Within HSE06@PBE, a 2D slab of MoW3S7Te (remark: doubtful) is found to have a VBM depth below vacuum of 5.50 eV. A 2D slab of SnSiS2Se2 (+6% biaxial strain in its plane) was studied in r2SCAN (remark: doubtful), where its VBM depth below vacuum equals 6.85 eV. A 2D slab of MoWSe4 (+2.4% uniaxial strain in its plane, at right angles to a shortest lattice vector) was studied in PBEsol, where its VBM depth below vacuum equals 5.30 eV. Within PBEsol, a 2D slab of Pb5CdO6 (+0.5% uniaxial strain in its plane, at right angles to a shortest lattice vector) (remark: doubtful) is found to have a VBM depth below vacuum of 4.58 eV. A 2D slab of GeSe2 (on the lattice of HfSe2) was studied in PW91, where its VBM depth below vacuum equals 5.95 eV. A 2D slab of WSSe (-2% biaxial strain in its plane) was studied in PBEsol (remark: doubtful), where its VBM depth below vacuum equals 4.97 eV. Within TPSS, a 2D slab of MoO3 (+0.5% biaxial strain in its plane) is found to have a VBM depth below vacuum of 8.56 eV. Within PBE+U, a 2D slab of MoO2 is found to have a VBM depth below vacuum of 6.67 eV. A 2D slab of W3MoS2Se6 (+3% biaxial strain in its plane) was studied in LAK (remark: doubtful), where its VBM depth below vacuum equals 5.28 eV. Within rSCAN, a 2D slab of MoTe2 (+2.4% biaxial strain in its plane) is found to have a VBM depth below vacuum of 5.23 eV. A sheet of Sb2SeTe2 (+1% biaxial strain in its plane) was studied in revPBE (remark: doubtful), where its VBM depth below vacuum equals 5.00 eV. A 2D slab of InSbTe3 (+2% uniaxial strain along a shortest lattice vector, other dimensions held) was studied in PBE (remark: doubtful), where its VBM depth below vacuum equals 5.00 eV.